Simulation summary

AgCuO2 (space group #194) was studied in r2SCAN+U, where its formation energy equals -0.50 eV atom⁻¹.
Within r2SCAN meta-GGA, Y3NiZn (space group #69) is found to have a Fermi-level DOS projected onto Y 4d orbitals (per eV per Y atom) of 0.94, a Fermi-level DOS projected onto Ni 3d orbitals (per eV per Ni atom) of 0.40 and a Fermi-level DOS projected onto Zn 3d orbitals (per eV per Zn atom) of 0.017.
Zr5Si2As (space group #140) was studied in r2SCAN meta-GGA, where its atomic volume equals 19.1 Å3/atom.
Within r2SCAN+U, PaPu2F12 (space group #12) is found to have a Fermi-level DOS projected onto Pa 6d orbitals (per eV per Pa atom) of 0.008, a Fermi-level DOS projected onto Pa 5f orbitals (per eV per Pa atom) of 0.23, a Fermi-level DOS projected onto Pu 6d orbitals (per eV per Pu atom) of 0.008, a Fermi-level DOS projected onto Pu 5f orbitals (per eV per Pu atom) of 4.24 and a Fermi-level DOS projected onto F 2p orbitals (per eV per F atom) of 0.023.
Ba2SmUS6 (space group #14) was studied in r2SCAN+rVV10, where its formation energy equals -2.22 eV atom⁻¹.
Within r2SCAN meta-GGA, ThPd6Hg (space group #123) is found to have an ε_2 at 0.5 eV excluding the intraband (Drude) term of 24, an ε_2 at 0.75 eV excluding the intraband (Drude) term of 22, an ε_2 at 1 eV excluding the intraband (Drude) term of 22, an ε_2 at 1.25 eV excluding the intraband (Drude) term of 26, an ε_2 at 1.5 eV excluding the intraband (Drude) term of 20 and an ε_2 at 2 eV excluding the intraband (Drude) term of 18.
ZrTaPd14 (space group #123) was studied in r2SCAN meta-GGA, where its unscreened intraband plasma energy equals 4.17 eV, its smallest principal Drude plasma energy ħω_p equals 3.56 eV, its lowest plasmon energy ħω_pl equals 8.63 eV, its plasmonic quality factor −ε_1/ε_2 at 633 nm equals 0.03, its solar absorptance α_s (opaque) equals 38 % and its light transmittance τ_v of a 10 nm layer equals 15 %.
Mg2PuIrO8 (space group #65) was studied in r2SCAN meta-GGA, where its calculated VBM–CBM gap equals 0.23 eV.